Calculated properties

SrMg3Ag2 (No. 191) by r²SCAN -> width of the photon-energy range with hyperbolic dispersion 0.00 eV, average imaginary part of the interband relative permittivity (800–2500 nm) 37
Nd2NiB10 (No. 55) by r²SCAN -> 5d-projected electron count per Nd site in the occupied bands 1.8, Nd 5d-band center vs. EF (occupied states) -4.12 eV, 3d-projected electron count per Ni site in the occupied bands 8.6, Ni 3d-band center vs. EF (occupied states) -2.95 eV, 2p-projected electron count per B site in the occupied bands 2.5, B 2p-band center vs. EF (occupied states) -4.97 eV
Cr3RhAs4 (No. 10) by r²SCAN -> Rh-site Vzz 1.05 ×10²¹ V/m², (Vxx − Vyy)/Vzz at the Rh site 0.35
LaInAl (Pnma) by r²SCAN -> La-site Vzz 1.29 ×10²¹ V/m², (Vxx − Vyy)/Vzz at the La site 0.72, absolute value of the nuclear quadrupole coupling constant of lanthanum 6.40 MHz, highest pure quadrupole resonance frequency of lanthanum 1.30 MHz, In-site Vzz 7.11 ×10²¹ V/m², (Vxx − Vyy)/Vzz at the In site 0.14
LiAgTe (F-43m) by r2SCAN shifted to the HSE06 gap -> n(0) 2.68, ε_inf 7.19, n(589 nm) 3.00, lowest photon energy with direct absorption coefficient α_dir ≥ 1 μm⁻¹ 1.65 eV, computed blueshift of the absorption onset from the bandgap 0.03 eV, lowest photon energy with direct absorption coefficient α_dir ≥ 10 μm⁻¹ 2.69 eV
La2USe5 (No. 62) by r2SCAN+rVV10 -> atomic volume 26.3 Å^3/atom
Zn2GeBr6 (No. 15) by r2SCAN+rVV10 -> energy separation between the two highest valence bands 0.10 eV
Eu2VSbO7 (No. 46) by r²SCAN -> site-resolved magnetic moment (V) 0.95 μ_B
Ca5YGa6 (No. 71) by r²SCAN -> ε2^inter(0.5 eV) 66, ε2^inter(0.75 eV) 30, ε2^inter(1 eV) 18, ε2^inter(1.25 eV) 16, ε2^inter(1.5 eV) 19, ε2^inter(2 eV) 18
TiTaSe4 (No. 10) by r2SCAN+rVV10 -> electronic density of states at the Fermi level N(EF) 0.38 per eV per atom
La2CoNi3P4 (No. 115) by r²SCAN -> orbital-resolved DOS at EF for La 5d (eV⁻¹ per La atom) 0.21, orbital-resolved DOS at EF for La 4f (eV⁻¹ per La atom) 0.060, orbital-resolved DOS at EF for Co 3d (eV⁻¹ per Co atom) 0.32, orbital-resolved DOS at EF for Ni 3d (eV⁻¹ per Ni atom) 0.30, orbital-resolved DOS at EF for P 3p (eV⁻¹ per P atom) 0.18
Ni5Zn2B2 (Cmce) by r²SCAN -> ε2^inter(0.5 eV) 76, ε2^inter(0.75 eV) 55, ε2^inter(1 eV) 42, ε2^inter(1.25 eV) 34, ε2^inter(1.5 eV) 29, ε2^inter(2 eV) 18
TiFeGe2 (No. 55) by r²SCAN -> 4p-projected electron count per Ge site in the occupied bands 3.0, Ge 4p-band center vs. EF (occupied states) -3.95 eV
BaSr3Mn4O12 (P-6m2) by r2SCAN+U -> spacing between the uppermost valence band and the next one of like spin 0.18 eV
LaRu2Si2N (No. 139) by r²SCAN -> mean Bader basin volume V_Bader of La 21.1 Å^3, mean Bader basin volume V_Bader of Ru 20.6 Å^3, mean Bader basin volume V_Bader of Si 9.0 Å^3, mean Bader basin volume V_Bader of N 15.8 Å^3
Sr2Mg6RhIr (No. 225) by r²SCAN -> reflectivity for light of wavelength 450 nm 48 %, reflectivity for light of wavelength 550 nm 43 %, reflectivity for light of wavelength 633 nm 39 %, reflectivity for light of wavelength 650 nm 38 %
K3NpO2F5 (I41/amd) by r2SCAN+U -> mean Bader basin volume V_Bader of K 19.9 Å^3, mean Bader basin volume V_Bader of Np 13.6 Å^3, mean Bader basin volume V_Bader of O 18.9 Å^3, mean Bader basin volume V_Bader of F 15.6 Å^3
NaSnS2 (No. 166) by r²SCAN -> CIE 1976 lightness 56, CIE a* -3, yellowness (b*) -9, chroma C* 9
Sr2CuIn8 (No. 123) by r²SCAN -> Re(ε) at 633 nm -23, imaginary dielectric function ε2(633 nm) 18
Ca3RhBi3 (C2/m) by r2SCAN+rVV10 -> 4d-projected electron count per Rh site in the occupied bands 8.7, Rh 4d-band center vs. EF (occupied states) -2.11 eV, 6s-projected electron count per Bi site in the occupied bands 1.8, Bi 6s-band center vs. EF (occupied states) -11.10 eV, 6p-projected electron count per Bi site in the occupied bands 4.1, Bi 6p-band center vs. EF (occupied states) -2.65 eV
BaAu4In2Al (R-3m) by r²SCAN -> absolute value of the nuclear quadrupole coupling constant of indium 101 MHz, highest pure quadrupole resonance frequency of indium 16.8 MHz, Al-site Vzz 0.49 ×10²¹ V/m², (Vxx − Vyy)/Vzz at the Al site 0.00, absolute value of the nuclear quadrupole coupling constant of aluminum 1.74 MHz, highest pure quadrupole resonance frequency of aluminum 0.522 MHz
LaTaNbIr2 (No. 119) by r²SCAN -> distance between the nearest niobium and iridium atoms 2.58 Å, distance between the nearest tantalum and iridium atoms 2.58 Å, distance between the nearest lanthanum and iridium atoms 3.44 Å
K8Bi2Te (No. 71) by r2SCAN+rVV10 -> mean Bader basin volume V_Bader of K 26.2 Å^3, mean Bader basin volume V_Bader of Bi 79.0 Å^3, mean Bader basin volume V_Bader of Te 74.1 Å^3
ZrPdAs (No. 189) by r²SCAN -> volume-normalized absorption cross section of a small nanosphere in water (400–700 nm) 12 μm²/μm³, volume-normalized absorption cross section of a small nanosphere in water (700–1350 nm) 5.3 μm²/μm³
La2Cu2SnSi (No. 187) by r²SCAN -> ε2^inter(0.5 eV) 12, ε2^inter(0.75 eV) 23, ε2^inter(1 eV) 32, ε2^inter(1.25 eV) 33, ε2^inter(1.5 eV) 18, ε2^inter(2 eV) 13
MgGe2VO6 (P21/c) by r²SCAN -> AFM ordering temperature (TN) 60 K, molecular-field ordering temperature 335 K, Weiss constant θ -339 K, magnon bandwidth W 59 meV, maximum magnon velocity 24 km s⁻¹, lowest magnon propagation speed 5.6 km s⁻¹
Ba3Pd4Sn2 (No. 12) by r²SCAN -> reflectivity for light of wavelength 450 nm 41 %, reflectivity for light of wavelength 550 nm 50 %, reflectivity for light of wavelength 633 nm 48 %, reflectivity for light of wavelength 650 nm 48 %
ScPt2Ga (Cmcm) by r²SCAN -> atomic volume 16.6 Å^3/atom
KAuI3 (P21/c) by r2SCAN+rVV10 -> K/G 2.23, speed of longitudinal sound waves 2.04 km s⁻¹, transverse elastic wave velocity vt 1.08 km s⁻¹, Debye velocity 1.21 km s⁻¹, Debye temperature 107 K, minimum lattice thermal conductivity 0.21 W/mK
MnPt2Cu (I4/mmm) by r²SCAN -> d(log moment)/d(log volume) 0.48, bulk modulus of elasticity 192 GPa
Ca2Ni5C3 (No. 127) by r²SCAN -> mean net atomic charge of Ca from Bader analysis 1.40 e, mean net atomic charge of Ni from Bader analysis -0.02 e, mean net atomic charge of C from Bader analysis -0.91 e
Ba4Pt3Cu (No. 25) by r²SCAN -> heat of formation -0.67 eV/atom